Calculated properties

As measured, Si3N4 (phase not stated) has a mean surface energy of 1.8 J/m² (clean powder surface).
Q: What does DFT (r2SCAN) give for β-trisilicon tetranitride(21-30)?
A: The surface energy per unit area is 2.44 J/m².

Task: estimate the DFT (r2SCAN) result for monoclinic Ge1 Ni1 Zr2(1 1 -2) [P2_1/m] (non-spin-polarized).
Answer: surface energy per unit area 1.62 J/m²

Task: estimate the DFT (r2SCAN) result for alpha-trigermanium tetranitride(10-10).
Answer: surface energy per unit area 2.32 J/m²

Task: estimate the DFT (r2SCAN) result for tetragonal Cl4 Rb2 Se1(1 1 1) [P4/mmm].
Answer: surface energy per unit area 0.13 J/m²

Task: estimate the DFT (r2SCAN) result for the (011) surface of W2CoB2 [Immm] (no spin).
Answer: surface energy per unit area 3.98 J/m²

Task: estimate the DFT (r2SCAN) result for the (1 0 1) surface of Co-åkermanite (Ca2CoSi2O7).
Answer: surface energy per unit area 0.88 J/m²

Q: What does r2SCAN+U give for the (201) surface of Ti2VO4 [C2/m]?
A: The surface energy per unit area is 1.06 J/m².

Q: What does DFT (r2SCAN) give for the (001) surface of AgIn2I3 [Pnma]?
A: The surface energy per unit area is 0.11 J/m².

Q: What does DFT (r2SCAN) give for tetragonal Cd1 Pd3 Zr2(1 1 2) [P4mm]?
A: The surface energy per unit area is 1.67 J/m².

Task: estimate the DFT (r2SCAN) result for orthorhombic Ge8 Ni1 Sc4(1 1 3) [Pmm2] (non-spin-polarized).
Answer: surface energy per unit area 1.05 J/m²

Task: estimate the r2SCAN+rVV10 result for the (201) surface of ScRhGe [Pnma].
Answer: surface energy per unit area 1.95 J/m²

Q: What does DFT (r2SCAN) give for cubic Ir2 O7 Sc2(1 1 1) [Fd-3m]?
A: The surface energy per unit area is 1.40 J/m².

Task: estimate the DFT (r2SCAN) result for tetragonal Ge1 Mg2 P4 Sn1(1 0 0) [I-4].
Answer: surface energy per unit area 0.95 J/m²

Task: estimate the DFT (r2SCAN) result for the (031) surface of Sc7Pd2Te2 [Imm2].
Answer: surface energy per unit area 1.05 J/m²

Task: estimate the DFT (r2SCAN) result for the (103) surface of AgCuAl2S4 [I-42m] (remark: may be polar).
Answer: surface energy per unit area 0.62 J/m²

Task: estimate the r2SCAN+rVV10 result for the (111) surface of AgCu2SbTe4 [I-42m].
Answer: surface energy per unit area 0.43 J/m²